C8H6ClN3O [P-1]
functional: r2SCAN+rVV10
elastic constant (C24): 2.1 GPa
elastic constant (C25): -0.4 GPa
elastic constant (C26): 1.9 GPa
elastic constant (C34): -4.9 GPa
elastic constant (C35): -6.2 GPa
elastic constant (C36): -1.7 GPa